Computed values

Within HSE06-D3//r2SCAN+rVV10, 2,2,6,6-tetramethyl-3,5-heptanedione (enol) adsorbed on amorphous SiO2 with 4.1 F per nm² (coverage 0.69 per nm², intact) (remark: not checked against measurements; one small patch, and a learned potential made the glass; the surface is metastable, as it has a lower form) is found to have an E$_{slab}$+ads − E$_{slab}$ − E$_{ads}$,free of -0.87 eV.